First-principles data

LAK on r2SCAN geometries predicts that an O atom (bonded to 4 Ga; 3.88 Å from the defect) at an O vacancy holding two H (charge 0; as two H on metals; the missing O was bonded to 3 Ga; nearest metals Ga at 1.8 Å, Ga at 2.1 Å, Ga at 2.2 Å, Ga at 3.1 Å and Zn at 3.4 Å) in amorphous ternary oxide containing gallium and zinc in a mole ratio of 5 to 1 (remark: such values missed their lab check; a learned potential made the glass) has a quadrupole coupling C_Q of ¹⁷O of -1.58 MHz.
r2SCAN on HSE06 geometries predicts that the Y-Y pair (Y_Ge–Y_Ge) in α-quartz GeO2 (charge -1, spin 1/2, about C1 symmetry, nucleus: O with 1 Ge at 1.81 Å, with the most spin) (remark: this charge is never the stable one) has a quadrupole coupling eQVzz/h of ¹⁷O of -13.6 MHz and a net spin on the atom (in its Voronoi cell) of 0.867 electrons.
PBEsol on HSE06 geometries gives an interstitial Mn atom in zinc-blende Si0.5Ge0.5 (an ordered alloy, charge +1, spin 2, about C3v symmetry, nucleus: Si with 4 Ge at 2.39 to 2.46 Å and 1 Mn at 2.52 Å, 2.52 Å from the atom with the most spin, mean of 3 alike) a net spin on the atom (in its Voronoi cell) of 0.060 electrons.
HSE06 on r2SCAN geometries gives an O atom (of a hydroxyl; neighbours Zn at 1.94 Å (which has 4 O), Zn at 2.11 Å (4 O); H at 0.974 Å; 0.97 Å from the defect) at interstitial H (charge -1; as a hydroxyl; nearest metals Zn at 2.4 Å, Ga at 2.6 Å, Zn at 2.6 Å, Ga at 2.6 Å and Zn at 3.0 Å) in amorphous ternary oxide containing gallium and zinc in a mole ratio of 1 to 2 (remark: such values missed their lab check; a learned potential made the glass; metals trap two of the electrons, and in HSE06 such forms are almost never as stable as charge +1; the sign means little, as η is near 1) a quadrupole coupling C_Q of ¹⁷O of 5.65 MHz and a field-gradient asymmetry η of 0.91.
DD-PBE0 on HSE06 geometries gives the N-Ge pair (N_O–Ge_Y) in bixbyite O3Y2 (charge +1, spin 1/2, on the Y site with 6 O at a mean 2.28 Å, about C1 symmetry, nucleus: N with 1 Ge at 1.86 Å and 3 Y at 2.54 to 2.64 Å, part of the defect and with the most spin) an isotropic ¹⁴N hyperfine coupling a of 22.8 MHz, an axial ¹⁴N hyperfine coupling b (A∥ = a + 2b) of 38.2 MHz and a net spin on the atom (in its Voronoi cell) of 0.871 electrons.
rev-vdW-DF2 predicts that the reaction Al(CH3)3* → Al(CH3)2* + CH3* on Rh(111) precovered with 1.9 acac per nm² (1.57 nm² cell, acac: acetylacetonate) (remark: this method missed its lab check on clean surfaces' barriers; the clean surface's cell may differ in width) has an energy of the transition state less that on the clean surface, both relative to the gas of 0.35 eV.
r2SCAN ΔSCF on r2SCAN+rVV10 geometries gives a Sn atom (in a molecule with no bond to the surface; bonded to 4 N) of intact adsorbed Sn(NMe2)4 on silylated SiO2 (α-cristobalite, (101) face) with 2.4 –OSi(CH₃)₃ and 2.4 residual OH per nm² (coverage 0.61 × 10¹⁴ cm⁻²) (remark: its lab check passed, but had no case like this; one of several forms of this termination; its calibration, in a metal, may not carry over; at best metastable, as a reacted form is lower) a core-level Sn 3d5/2 binding energy (from the vacuum level of the adsorbate-free surface, calibrated to one measured line) of 491.21 eV.
PBEsol (partly with r2SCAN force constants) + T-matrix predicts that a substitutional vanadium impurity in diamond (C) (defect charge -1, spin magnetic moment 2 μ_B) (remark: not checked against measurements; leaves out scattering by the defect's spin or reorientation; from a small supercell, whose images affect the defect strongly) has a lowest resonant phonon-scattering frequency (sharp or broad, from the scattering phase shifts) of 6.5 THz.
transition-state theory with Eckart tunneling on ωB97M-V//ωB97X-D3(BJ) predicts that the gas-phase reaction Ru(C2H5)Cp(CO)2 + Si(NH2)(OSiH3)3 → Ru(NH2)Cp(CO)2 + Si(OSiH3)3(CH2CH3) (second reactant: a molecular model of an amino group on oxide; surface modeled: silicon oxynitride) (remark: not checked against measurements; part of the path wasn't followed, so the barrier may be higher) has a log10 of the rate constant in cm³ molecule⁻¹ s⁻¹ (100 °C, high-pressure limit) of -51.4, a log10 of the rate constant in cm³ molecule⁻¹ s⁻¹ (200 °C, high-pressure limit) of -44.4, a log10 of the rate constant in cm³ molecule⁻¹ s⁻¹ (300 °C, high-pressure limit) of -39.8 and a log10 of the rate constant in cm³ molecule⁻¹ s⁻¹ (400 °C, high-pressure limit) of -36.6.
DD-PBE0 on HSE06 geometries gives the P-Li pair (P_N–Li_Ga) in wurtzite GaN (charge +1, spin 1/2, about C1 symmetry, nucleus: Ga with 4 N at 1.93 to 1.99 Å, 3.01 Å from the atom with the most spin) (remark: this charge is never the stable one) a quadrupole coupling eQVzz/h of ⁶⁹Ga of 16.6 MHz and a net spin on the atom (in its Voronoi cell) of 0.004 electrons.
B3LYP-D4/C-PCM predicts that TS3 for Br2 oxidation of the Cd–S bond in Cd(OH)(H2O)2–SH, a CdS cluster model, in aqueous solution (3 further explicit waters, etchant at 1 mol/L, multistep oxidation; at this point: Cd-Br forms) has a Cd-S distance (bond to the leaving group) of 2.499 Å, a magnitude of the imaginary frequency of 40 cm-1, a Cd-Br distance (forming bond) of 3.189 Å and an angle between the forming bond and the bond to the leaving group of 68 degrees.
r2SCAN+rVV10 predicts that the etch reaction MgF2(s) + 2 H2O(g) → Mg(OH)2(g) + 2 HF(g) of MgF2(s) (P42/mnm) has an overall reaction energy per atom removed of 5.72 eV.
harmonic transition-state theory on rev-vdW-DF2 predicts that SiH3Cl* → SiH3* + Cl* on Si-terminated IrSi(011) (b < a < c) with 19.1 Ir nm⁻² preadsorbed (in-plane cell area 1.57 nm²) (remark: this method missed its lab check on clean surfaces' barriers; it may split as it lands; the path may rise further; only an estimate, as no saddle converged; may be too fast, as any rise to the separated fragments isn't counted; a reactant or product has no intact minimum; further bonds break past the saddle) has a log10 of the forward rate constant in s⁻¹ (200 °C) of 10.0, a log10 of the forward rate constant in s⁻¹ (300 °C) of 10.3 and a log10 of the forward rate constant in s⁻¹ (400 °C) of 10.5.
r2SCAN ΔSCF on r2SCAN+rVV10 geometries gives a surface Ga atom (bonded to 3 O, and to C of the adsorbate; 0.1 Å above the adsorbate-free surface's top heavy atom) beside reacted GaEt3 (split into C4H10Ga (on O) and C2H5 (on Ga)) on bare β-Ga2O3 (010) surface (coverage 0.73 × 10¹⁴ cm⁻²) (remark: its lab check passed, but had no case like this; the surface is metastable, as it has a lower form; its calibration, in a metal, may not carry over; other products may be lower) a core-level Ga 2p3/2 binding energy (from the vacuum level of the adsorbate-free surface, calibrated to one measured line) of 1122.64 eV.
r2SCAN gives Zn substituting for Al near the a-Al2O3/a-In3GaZn2O8 interface (4.8 Å into the amorphous Al2O3 from interface 2, at a site bonded to 5 O, Fermi level at the VBM of amorphous In3GaZn2O8, against hcp Zn and fcc Al) (remark: one site in one model; not checked against measurements) a formation energy (charge -1) of 5.99 eV.
r2SCAN+rVV10 gives Sn(NMe2)4 adsorbed on Si(100)-(2×1), with one F on each dimer atom (not dissociated, surface concentration 0.85E14 cm-2) (remark: at best metastable, as a reacted form is lower in r2SCAN+rVV10) a deformation energy of the surface of 2.08 eV, a deformation energy of the adsorbate of 0.72 eV, an interaction energy of the deformed adsorbate and surface of -3.91 eV and a nonlocal dispersion term of the adsorption energy of -0.80 eV.